DFT results

Formula	Symmetry	Case	Method	Result
ScNbO4 (scandium niobate)	C2/m	-	DFT-PBEsol	bulk modulus 164 GPa
SnHf2N	R3m	-	DFT-PBEsol	C13 112.1 GPa; C33 277.0 GPa; C44 93.06 GPa; free-carrier plasma energy averaged over all directions 5.305 eV; unscreened plasma energy in the basal plane 6.039 eV; c-axis Drude plasma frequency 3.390 eV
Rb6OTe2	Fm-3m	-	DFT (r2SCAN)	D_calc 3.816 g cm⁻³; average nearest-neighbor distance 2.920 Å; cell parameter a 11.09 Å; average Rb-site bond length (first coordination sphere) 2.632 Å
HfSiC2	Pmc21	-3.6% biaxial strain in the (001) plane	DFT-PBEsol	total energy per atom referenced to zero strain 33.32 meV per atom; mean biaxial stress (tension positive) -10.81 GPa